Simulation summary

Al (Fm-3m), free-standing 1.15 nm thick (111) film, 5 atomic layers, with 7.3 H atoms/nm² adsorbed in an ordered layer on the top face
functional: PBEsol on rescaled r²SCAN geometries
DOS(E$_{F}$) normalised by the number of atoms in the conductor: 0.445 states/(eV atom)

2H-MoTe$_{2}$, Ru atom occupying a Mo lattice site (Ru$_{Mo}$)
functional: G₀W₀@r²SCAN + r²SCAN+rVV10 relaxation energies
remark: less sure for a partly filled d or f shell; a charge may not be stable; not converged with the cell's size; not checked against measurements
(+/2+) charge transition level above the VBM: 0.11 eV

Ge(111) with one Cl on each top Ge atom, etch step (*Ge)3GeCl + Cl(g) → (*Ge)2GeCl2 + *Ge• (Cl• breaking the Ge-Ge back bond), 1.25 nm² surface cell
functional: HSE06-D3(BJ)//r²SCAN+rVV10
remark: this method missed its lab check on barriers; a barrierless path may exist; a lower path may exist; its electronic state is in doubt; semilocal DFT tends to lower or remove radicals' barriers; the saddle may be that of another motion; without the halogen atom's spin-orbit coupling
energy of the transition state relative to the isolated reactants: 0.38 eV

dissociation of PdOF into PdO and F in the gas phase
functional: B2GP-PLYP-D3(BJ)//ωB97X-D3(BJ)
remark: not checked against measurements
energy required to break the bond at T = 0 K: 3.87 eV

amorphous In-Ga-Zn oxide (In:Ga:Zn = 10:1:1), O atom (bonded to 4 In at 2.17 to 2.30 Å), defect-free, quenched sample 4
functional: r²SCAN with semicore states
remark: such values missed their lab check; a learned potential made the glass
¹⁷O NMR quadrupolar coupling parameter C_Q: 2.24 MHz

bond cleavage in MoO$_{2}$(NH$_{2}$)Cl* yielding MoO$_{2}$(NH)Cl* and H* on the Mo/N-terminated (001) facet of β-phase Mo$_{2}$N
functional: rev-vdW-DF2
remark: this method puts whole depositions too far uphill; the program warned about an electronic state
reaction energy for separately adsorbed reactants and products: 0.46 eV

Si2ON2 (Cmc21), interstitial Ru, in the growth that favours it most, with chemical potentials relative to the elements of 0 eV for Ru
functional: r²SCAN with HSE06 band edges
remark: a lower state may be missing; an unsure finite-size correction; not checked against measurements
formation energy in the +3 charge state with the Fermi level at the valence band maximum: 0.59 eV
formation energy in the +2 charge state with the Fermi level at the valence band maximum: 0.50 eV
formation energy in the -3 charge state with the Fermi level at the valence band maximum: 20.42 eV
formation energy in the -4 charge state with the Fermi level at the valence band maximum: 27.55 eV

methylated amorphous SiO$_{2}$ with 2.8 Si-CH$_{3}$/nm² and 1.4 OH/nm² (model of SiOCH), reaction CoCp(CO)2 → Co(C5H5)(CO)* + CO (CoCp(CO)2 = dicarbonyl(cyclopentadienyl)cobalt) at a full inhibitor layer of bis(dimethylamino)dimethylsilane (bound by SiMe2(NMe2)2 + H* → SiC4H12N* + C2H7N; 0.7 per nm²), 1.45 nm² supercell
functional: HSE06-D3(BJ)//r²SCAN+rVV10
remark: not checked against measurements; its electronic state is in doubt; one patch of a glass that a learned potential made; the slab may have a lower form
apparent barrier (transition state vs. separated reactants): 1.75 eV
E$_{TS}$ − E$_{IS}$, with the adsorbed state as initial state (IS): 2.36 eV
increase in TS energy caused by the inhibitor, relative to the uninhibited surface, each at its best site: 0.67 eV

atomic Si adsorbed on Ni/Si-terminated NiSi(111) precovered with 2.6 Si per nm², surface cell area 1.54 nm²
functional: r²SCAN+rVV10//rev-vdW-DF2
remark: the same calculation in rev-vdW-DF2 missed its lab check on clean surfaces
formation energy (reference species: SiH$_{4}$(g), H$_{2}$(g)): 0.35 eV

1T-HfS$_{2}$ monolayer, free-standing, with adjacent upper-face and lower-face S vacancies at minimum separation and one Pt atom
functional: RPBE on r²SCAN+rVV10 geometries
remark: not checked against measurements; leaving the opening costs more
penetration barrier through the sheet from the landing site: 1.60 eV

gaseous dmp, name: 3-dimethylaminopropyl radical
functional: ωB97M-V//ωB97X-D3(BJ)
proportion of C 2p character in the vertically ionised molecular orbital: 81 %
proportion of H 1s character in the vertically ionised molecular orbital: 12 %
proportion of N 2p character in the vertically ionised molecular orbital: 6 %
root-mean-square radius of the orbital emptied on vertical ionisation: 1.6 Å

hydroxylated ($\bar{1}$11) surface of monoclinic HfO$_{2}$ with 2.3 terminal and 2.3 bridging OH groups per nm², Hf atom (bonded to 4 Cl, and to 2 O of the surface) of intact adsorbed HfCl4, surface coverage 0.76 nm⁻²
functional: r²SCAN ΔSCF on r²SCAN+rVV10 geometries
remark: its lab check passed, but had no case like this; partly dissociated, with a bond stretched by over 18%; its calibration, in a metal, may not carry over; at best metastable, as a reacted form is lower; a bond of the surface opens; less sure for a transition metal in a compound
Hf 4f7/2 core-level binding energy (CLBE, from the surface's pre-adsorption vacuum level, aligned to one measured peak): 22.01 eV

clean Cu(111), inhibitor layer of HCOOH (bound by HCOOH → CHO2* + ½ H2), 1.48 nm² supercell
functional: optB88-vdW//r²SCAN+rVV10
remark: r2SCAN+rVV10 missed its lab check on layers' densities and losses
ΔE$_{rxn}$ per added molecule, 0 → 0.7 nm⁻²: -0.62 eV
ΔE$_{rxn}$ per added molecule, 0.7 → 1.3 nm⁻²: -0.67 eV
ΔE$_{rxn}$ per added molecule, 1.3 → 2 nm⁻²: -0.72 eV
ΔE$_{rxn}$ per added molecule, 2 → 2.7 nm⁻²: -0.66 eV
ΔE$_{rxn}$ per added molecule, 2.7 → 4 nm⁻²: -0.66 eV
ΔE$_{rxn}$ per added molecule, 4 → 4.7 nm⁻²: -0.68 eV

the transition state for diffusion of O into the Al/Rh-terminated RhAl(110) surface, the most weakly bound atom of an adsorbed layer of 5.3 O atoms/nm² (4 per cell), with the others left on the surface, between its most stable site on the surface and that up to 2.15 Å deep
functional: rev-vdW-DF2
maximum host-atom displacement induced by all O atoms in the cell: 0.87 Å
total host strain energy E$_{strain}$ from all O atoms in the cell: 1.78 eV

bare Ru(0001), one impact of a neutral 15 eV Ar atom, incident along the normal, aimed at a point 0.1 Å from the highest Ru atom, on a line that passes 0.10 Å from Ru at the top and 1.48 Å from Ru 2.0 Å below the top, slab at 0 K
functional: r²SCAN molecular dynamics
remark: one trajectory, not a mean
E$_{kin}$ of the remaining atoms at the final time step (156 fs): 5.01 eV
net potential energy gained by the end of the 156 fs simulation: 5.14 eV
E$_{diss}$ (damping into the surrounding solid, end of the 156 fs run): 0.32 eV

subsurface interstitial H under the Si-terminated tetragonal MoSi2(112) surface, 1.2 H atoms/nm², most stable site 2.15 to 4.3 Å deep
functional: rev-vdW-DF2
maximum relaxation distance of any host atom: 0.23 Å
host-lattice distortion energy E$_{dist}$: 0.35 eV

hafnon (HfSiO$_{4}$), B atom occupying a Si lattice site (B$_{Si}$), charge 0, spin 1/2, about Cs symmetry, nucleus: O with 1 B at 1.63 Å and 2 Hf at 2.30 to 2.37 Å, with the most spin
functional: r²SCAN on HSE06 geometries
remark: in a test radical the isotropic part was over 25% off the all-electron value
isotropic ¹⁷O hyperfine constant A$_{iso}$: -93.5 MHz
oxygen-17 anisotropic hyperfine constant b, defined by A∥ = a + 2b: -113 MHz

zinc-blende Si$_{0.5}$Ge$_{0.5}$, vacancy-C pair (V$_{Si}$–C$_{Si}$), an ordered alloy, charge -1, spin 1/2, about Cs symmetry, nucleus: Ge with 3 Si at 2.42 to 2.45 Å, 3.38 Å from the atom with the most spin
functional: DD-PBE0 on HSE06 geometries
remark: the ground state is unsure; may be spin-contaminated
net spin within the atom's Voronoi cell: 0.043 electrons

Si dangling bond (backed by three Si) with added F near the interface of nitrided SiO2 on Si(001), 1.4 angstroms inside the silicon from interface 1
functional: r2SCAN
remark: one site in one model; the site was built around H, so may be tight; a lower structure may be missing; not checked against measurements
energy released on binding a free F atom, with the defect in charge state 0 both before and after: 5.73 eV
binding energy E$_{b}$ with respect to a free F atom (E$_{F}$ at the Si VBM, E$_{b}$ > 0 if bound): 5.73 eV
binding energy relative to an isolated F atom with the Fermi level at Si midgap (positive = bound): 5.73 eV
fluorine binding energy referenced to the free atom for a Fermi level at the silicon conduction band edge (positive when bound): 5.53 eV

c-Ge (Fd-3m) at a substitutional Bi doping level of 8.1×10²⁰ cm⁻³ (atomic fraction 1.85%), periodic neutral impurities, r2SCAN lattice of the undoped host, spin-orbit coupling neglected, conduction band minimum taken at the L point
functional: HSE06 on r²SCAN geometries
remark: this method missed its lab check; the sampled k-points may miss some valleys
E$_{F}$ relative to the VB edge: 1.116 eV
increase in the optical gap ΔE$_{g}$,opt: 0.438 eV
electron optical effective mass: 0.177 m_e
bare free-carrier plasmon energy: 2.51 eV

fragmentation of surface-bound PO into adsorbed O and P atoms on the Ni-terminated (100) facet of δ-Ni$_{2}$Si (Miller indices for b < a < c)
functional: harmonic transition-state theory on optB88-vdW//rev-vdW-DF2
remark: the same calculation in rev-vdW-DF2 missed its lab check on barriers
decadic logarithm of the forward rate coefficient in s⁻¹ at 200 °C: 11.7
decadic logarithm of the forward rate coefficient in s⁻¹ at 300 °C: 11.9
decadic logarithm of the forward rate coefficient in s⁻¹ at 400 °C: 12.0

gaseous ZrOF2, name: difluorooxozirconium
functional: ωB97M-V//ωB97X-D3(BJ)
energy of the relaxed cation relative to the cation at the neutral geometry: -0.87 eV
E(anion//anion) − E(anion//neutral): -0.12 eV

gaseous Fe(CO)4(OH2), name: aquatetracarbonyliron
functional: r²SCAN-D4//ωB97X-D3(BJ)
remark: not checked against measurements; the double hybrid and the other functionals disagree
vertical ionization energy: 7.90 eV
adiabatic IP: 7.20 eV
EA (vertical): 1.08 eV
adiabatic electron affinity (anion is a weakly bound complex of fragments): 2.39 eV

gas-phase ligand-exchange TS for MoOCl$_{3}$ + SiH$_{2}$I$_{2}$ → MoOCl$_{2}$I + SiH$_{2}$ClI, along the doublet reaction coordinate
functional: ωB97X-D3(BJ)
modulus of the imaginary frequency ω‡: 92 cm⁻¹
sum of Hirshfeld charges on the atoms of the first reactant: -0.07 e
sum of atomic spin populations over the first reactant: 0.97